Calculated properties

r²SCAN run on Hf2Ti5 (R-3m) finished: energy above competing phases = 59 meV/atom, states at Fermi level = 0.68 per eV per atom
r²SCAN+rVV10 run on AgCu2SbO4 (Pm) finished: energy above competing phases = 104 meV/atom, states at Fermi level = 0.08 per eV per atom